{"formula": "triclinic YZr₄O₉", "sg": "P1", "xc": "r2SCAN+D3(BJ)-ATM", "density of states within about 0.4 eV of the Fermi level [states/eV per atom]": 0.298}
{"formula": "monoclinic Ba₃YSb₃", "sg": "C2/c", "case": "Sr-for-Ba substitution (4-fold site), 1-in-12 replacement", "xc": "hybrid DFT (HSE06)", "calculated widest gap near the Fermi level [eV]": 0.764, "calculated gap between filled and empty levels [eV]": 0.764}